First-principles data

Formula	Space group	Theory	ion-clamped dielectric constant	Refractive index	Birefringence Δn	R (below E_g)	Electronic polarizability [Å³ per formula unit]
Ca2O7SrTi2	I4/mmm	HSE	4.51	2.12	0.007	0.129	18.9